cubic intermetallic ScNbRuFe [No. 216] by GGA-PBEsol → single-crystal elastic constant C44 69.96 GPa, polycrystalline Poisson's ratio ν (Hill average) 0.308, aggregate compressional wave velocity VP 6.192 km/s, S-wave velocity of the polycrystalline material 3.262 km/s, θD^el 442.2 K
monoclinic magnesium mercury sulfide (MgHgS2) [No. 12] by MACE-MPA-0 (machine-learned potential) → Hill-averaged shear modulus GH 14.46 GPa, VRH Young's modulus 38.04 GPa, polycrystalline Poisson's ratio ν (Hill average) 0.316, aggregate compressional wave velocity VP 3.182 km/s, S-wave velocity of the polycrystalline material 1.652 km/s, θD^el 194.6 K
tetragonal Al5P4As [No. 119] by PET-OMat-S (machine-learned potential) → E_form -0.6 eV atom⁻¹
tetragonal intermetallic Mg4AuIn [No. 97] by GGA-PBEsol → lowest ω_opt(Γ) (< 0 if imaginary) 66.38 cm^-1
tetragonal silver cadmium aluminum telluride (AgCd2AlTe4) [No. 121] by r2SCAN meta-GGA (remark: without LO-TO splitting) → maximum zone-center phonon frequency (no LO-TO splitting) 298 cm^-1
cubic scandium nickel arsenide (ScNiAs) [No. 216] by PET-OMat-S (machine-learned potential) (remark: without LO-TO splitting) → maximum zone-center phonon frequency (no LO-TO splitting) 263 cm^-1
GeGa2O4 [Ama2], +2% biaxial strain in the (010) plane by WC → calculated band gap Eg 3.2 eV
cubic intermetallic Cu7Co [No. 225] by HSE06 hybrid DFT (remark: not the ground state) → B0 127 GPa